crystal	symmetry	system	theory	remark	result
SrRhCoAs2	I-4m2	(1 0 0) surface, 3.9 Å film	TM	-	average DOS within approximately ±0.2 eV of the Fermi level 0.853 states/eV per atom; spin polarization ratio near the Fermi energy -38.30 %; highest spin moment of any atom 0.917 Bohr magnetons
WSi2C3	Imm2	-	GGA-PBEsol	-	average DOS within approximately ±0.2 eV of the Fermi level 0.484 states/eV per atom
ZrAgAl	Cmcm	(0 0 1) surface, 10.8 Å film	LDA	-	average DOS within approximately ±0.2 eV of the Fermi level 0.682 states/eV per atom
Fe2Si	P-3m1	-	r²SCAN	doubtful	average DOS within approximately ±0.2 eV of the Fermi level 0.362 states/eV per atom; spin polarization ratio near the Fermi energy 67.31 %; highest spin moment of any atom 2.763 Bohr magnetons
Pd2PtSn2	Cmc21	(1 0 0) surface, 8.6 Å film	GGA-PBEsol	-	average DOS within approximately ±0.2 eV of the Fermi level 0.502 states/eV per atom
TmPtSb	F-43m	-	HSE12s	-	average DOS within approximately ±0.2 eV of the Fermi level 2.772 states/eV per atom; spin polarization ratio near the Fermi energy -99.39 %; highest spin moment of any atom 1.993 Bohr magnetons
V5Al3	I4/mmm	(1 0 0) surface, 9.1 Å film	HSE	-	average DOS within approximately ±0.2 eV of the Fermi level 0.540 states/eV per atom
YTi2Ir2	I4/mmm	(1 0 0) surface, 6.3 Å film	LDA	-	average DOS within approximately ±0.2 eV of the Fermi level 1.221 states/eV per atom